Computed values

At the GW (G₀W₀@r²SCAN) level, HgAlSCl(11-20) in P3m1, #156 (5.4 Å thick film) shows a theoretical band-gap energy of 5.6 eV.
According to DFT (PBEsol), TiVMoPt in F-43m, #216 (remark: without LO-TO splitting) has a highest phonon wavenumber at q = 0 (without LO–TO splitting) of 250 1/cm.
At the r²SCAN+D3(BJ)-ATM level, YZnAsO in R-3m, #166 (remark: doubtful) shows an electron effective mass m* of 0.37 m₀.
At the DFT-LDA level, a neutral nickel-on-aluminum antisite defect (NiAl) (next to 10 Al and 2 Ni) in NiAl3 in Pmmm, #47 (supercell of 32 atoms, under nickel-rich conditions) (remark: doubtful: it includes the strain energy of another functional's geometry) shows a formation energy E_f of -1.5 eV.
According to rVV10, a substitutional zirconium impurity at the hafnium site (ZrHf) (next to 2 Se and 4 Te) in Hf4SSe4Te3 in P1, #1 (substitution level 1/8) (remark: doubtful: it relaxed to a cell whose proportions differ from the given one's by over 8%) has a density of states N(E) averaged over approximately EF ± 0.4 eV of 0.228 states/eV per atom.
According to r2SCAN meta-GGA, Cd2Zn8Se7STe2 in C2, #5 has an average distance d_avg from Se to the 4 nearest atoms of 2.496 Å and an average distance d_avg from S to the 4 nearest atoms of 2.381 Å.
At the r2SCAN meta-GGA level, Sc2SiS in R-3m, #166 shows a ΔHf of -1.4 eV/atom.
At the SG4 level, CaMg2Y3 in P4/mmm, #123 shows a density of states N(E) averaged over approximately EF ± 0.2 eV of 1.363 states/eV per atom.